SrCaPbTiO6 (space group No. 82), (001)-plane biaxial strain: -2.25%, cell clamped out of plane | DFT-PBE (remark: doubtful: it includes the strain energy of another functional's geometry) | strain energy E_s 36.67 meV per atom
2H-SiC (space group P63mc), +0.75% biaxial strain in the (0001) plane | non-SCC DFTB (tight binding) | lowest zone-center optical phonon frequency (negative if imaginary) 271.4 cm⁻¹
magnesium peroxide (MgO2) (space group No. 141) | DFT-PBE | near-Fermi-level density of states (DOS, window half-width ≈ 0.2 eV) 1.719 states/eV per atom | E − E(R-3m) 829.6 meV per atom
AlCu (space group No. 166), (0001)-plane biaxial strain: -3%, cell clamped out of plane | DFT-PBEsol | near-Fermi-level density of states (DOS, window half-width ≈ 0.2 eV) 0.316 states/eV per atom | mean Fermi velocity ⟨v_F⟩ 8.689 10⁵ m/s | mean in-plane stress σ_∥ (positive = tensile) -9.796 GPa